Simulation summary

[HSE06] Mn4Pt2CuAu in No. 21: total magnetic moment per atom = 0.0 μ_B/atom
[GGA-PBEsol] Cs3K2AgSb2 in No. 166, -3.6% biaxial strain in the (10-10) plane: harmonic mean of the directional hole effective masses = 0.930 m_e, strain energy = 12.47 meV atom⁻¹, average in-plane stress (σxx + σyy)/2 (tensile > 0) = -1.446 GPa
[PET-OMAD-S (machine-learned potential)] Ca3Cu2Be2P4 in No. 164: Voigt–Reuss–Hill shear modulus = 52.45 GPa, VRH Young's modulus = 128.8 GPa, elastic stiffness c11 = 174.1 GPa, elastic stiffness c12 = 46.42 GPa, elastic stiffness c13 = 39.93 GPa, elastic stiffness c33 = 119.9 GPa
[r2SCAN+rVV10+SOC] NbZrW2C4 in No. 74, Imma order with 62% unlike pairs (remark: doubtful: it includes the strain energy of another functional's geometry): energy relative to the P2/m ordering = 56.94 meV atom⁻¹